crystal; symmetry; system; method; work function φ [eV]
(001) Y6Rh5Ga surface; Immm; 21.7 Å film; HISS; 3.36
RuRh2Pd; P4/mmm; (110) surface, 3.8 Å film; r²SCAN; 5.05